First-principles data

DFT-HSE06 predicts that ordered Hf0.25Zr0.75O2 (space group I-42m) has a calculated electronic band gap of 5.83 eV.
DFT-HSE06 gives Rb2Te5 (space group Cmcm) a calculated electronic band gap of 0.66 eV.